DFT results

| compound | case | functional | remark | result |
|---|---|---|---|---|
| amorphous Si3N4 with 4.3 NH2 and 4.3 NH per 100 Å² of surface | reaction N-H* + BCl3 → N-BCl2* + HCl, A = 1.16 nm², P = 10 Pa | transition-state theory on r²SCAN+rVV10 | this method missed its lab check on sticking probabilities; includes a surface proton's move; its edge-sharing tetrahedra may be unusually reactive; one patch of a glass that a learned potential made; the adsorbed by-product has given its proton to another atom; the slab has a lower form | log10 of the net rate per site in s⁻¹, ignoring competing reactions (150 °C) 3.2; log10 of the net rate per site in s⁻¹, ignoring competing reactions (250 °C) 4.3; log10 of the net rate per site in s⁻¹, ignoring competing reactions (350 °C) 4.3; log10 of the net rate per site in s⁻¹, ignoring competing reactions (450 °C) 4.3 |
| amorphous Al2O3 with 7.2 OH per nm² | reaction O-H* + Ru(EtCp)2 → O-Ru(EtCp)* + EtCpH (Ru(EtCp)2 = bis(ethylcyclopentadienyl)ruthenium) at a full inhibitor layer of aniline (bound by aniline + OH* → C6H6N* + H2O; 4.5 per nm²), less one molecule per cell,, 1.11 nm² cell, gas at 10 Pa | transition-state theory on optB88-vdW//r²SCAN+rVV10 | not checked against measurements; a surface atom is drawn up, over an unknown barrier; crowded by its periodic images; from a constrained structure, not a true saddle; one patch of a glass that a learned potential made; the final products' energy is unknown; the slab has a lower form; with estimated vibrations | log10 of the net rate per site in s⁻¹, ignoring competing reactions (150 °C) -44.3; log10 of the net rate per site in s⁻¹, ignoring competing reactions (250 °C) -36.3; log10 of the net rate per site in s⁻¹, ignoring competing reactions (350 °C) -30.9 |
| clean Ru(0001) | reaction Hf(OtBu)4 → Hf(OtBu)3* + OtBu* (Hf(OtBu)4 = tetrakis(tert-butoxo)hafnium) at a full inhibitor layer of trimethoxy(propyl)silane (bound by Si(nPr)(OMe)3 → SiC6H15O3* + ½ H2; 1.9 per nm²), less one molecule per cell,, A = 1.57 nm², P = 10 Pa | transition-state theory on rev-vdW-DF2//r²SCAN+rVV10 | not checked against measurements; the product can fall back, so it assumes a further step that takes 1 s; with estimated vibrations | log10 of the net rate per site in s⁻¹, ignoring competing reactions (150 °C) -22.8; log10 of the net rate per site in s⁻¹, ignoring competing reactions (250 °C) -21.8; log10 of the net rate per site in s⁻¹, ignoring competing reactions (350 °C) -21.1 |
| clean W(110) | reaction HfCp2Cl2 → C10H9Cl2Hf* + H* (by C-H scission; HfCp2Cl2 = dichlorobis(cyclopentadienyl)hafnium) at a full inhibitor layer of aniline (bound by aniline → C6H6N* + ½ H2; 2.0 per nm²), A = 1.48 nm², P = 10 Pa | transition-state theory on rev-vdW-DF2//r²SCAN+rVV10 | not checked against measurements; assumes that the H is carried off; with estimated vibrations | log10 of the net rate per site in s⁻¹, ignoring competing reactions (150 °C) 2.8; log10 of the net rate per site in s⁻¹, ignoring competing reactions (250 °C) 1.9; log10 of the net rate per site in s⁻¹, ignoring competing reactions (350 °C) 1.4 |
| amorphous HfO2 film surface with an areal OH density of 6.7/nm² | reaction O-[C3H9Si]* + Hf(NEtMe)4 → O-Hf(NEtMe)3* + [C3H9Si]NEtMe (Hf(NEtMe)4 = tetrakis(ethylmethylamido)hafnium) at a full inhibitor layer of (dimethylamino)trimethylsilane (bound by SiMe3(NMe2) + H* → SiC3H9* + C2H7N; 2.5 per nm²), A = 1.19 nm², P = 10 Pa | transition-state theory on r²SCAN+rVV10 | not checked against measurements; one patch of a glass that a learned potential made; with estimated vibrations | log10 of the net rate per site in s⁻¹, ignoring competing reactions (150 °C) -31.7; log10 of the net rate per site in s⁻¹, ignoring competing reactions (250 °C) -26.4; log10 of the net rate per site in s⁻¹, ignoring competing reactions (350 °C) -22.8 |
| amorphous SiO2 film surface with an areal OH density of 4.1/nm² | reaction O-[C4H12NSi]* + Ru(dmpd)2 → O-Ru(dmpd)* + [C4H12NSi]dmpd (Ru(dmpd)2 = bis(2,4-dimethylpentadienyl)ruthenium) at a full inhibitor layer of bis(dimethylamino)dimethylsilane (bound by SiMe2(NMe2)2 + H* → SiC4H12N* + C2H7N; 2.1 per nm²), less one molecule per cell,, A = 1.45 nm², P = 10 Pa | transition-state theory on rev-vdW-DF2//r²SCAN+rVV10 | not checked against measurements; from a constrained structure, not a true saddle; one patch of a glass that a learned potential made; the final products' energy is unknown; the reference layer relaxed to a lower form; the slab has a lower form; with estimated vibrations | log10 of the net rate per site in s⁻¹, ignoring competing reactions (150 °C) -49.5; log10 of the net rate per site in s⁻¹, ignoring competing reactions (250 °C) -40.3; log10 of the net rate per site in s⁻¹, ignoring competing reactions (350 °C) -34.0 |
| clean Cu(111) | reaction Hf(MeCp)2Me(OMe) → Hf(MeCp)2(OMe)* + Me* (Hf(MeCp)2Me(OMe) = methoxo(methyl)bis(methylcyclopentadienyl)hafnium) at a full inhibitor layer of acetylacetone (enol) (bound by Hacac → C5H7O2* + ½ H2; 2.7 per nm²), less one molecule per cell,, A = 1.48 nm², P = 10 Pa | transition-state theory on r²SCAN+rVV10 | not checked against measurements; a lower path may exist; from a constrained structure, not a true saddle; the inhibitors move aside, over an unknown barrier; the product can fall back, so it assumes a further step that takes 1 s; with estimated vibrations | log10 of the net rate per site in s⁻¹, ignoring competing reactions (150 °C) -8.5; log10 of the net rate per site in s⁻¹, ignoring competing reactions (250 °C) -9.8; log10 of the net rate per site in s⁻¹, ignoring competing reactions (350 °C) -10.7 |
| bare TiN(100) | reaction Ru(EtCp)2 → C14H17Ru* + H* (by C-H scission, on the surface's metal atoms; Ru(EtCp)2 = bis(ethylcyclopentadienyl)ruthenium) at a full inhibitor layer of hexanethiol (bound by HexSH → C6H13S* + ½ H2; 5.6 per nm²), 1.78 nm² cell, gas at 10 Pa | transition-state theory on r²SCAN+rVV10 | not checked against measurements; from a constrained structure, not a true saddle; its electronic state is in doubt; the final products' energy is unknown; with estimated vibrations | log10 of the net rate per site in s⁻¹, ignoring competing reactions (150 °C) -77.5; log10 of the net rate per site in s⁻¹, ignoring competing reactions (250 °C) -62.9; log10 of the net rate per site in s⁻¹, ignoring competing reactions (350 °C) -52.9 |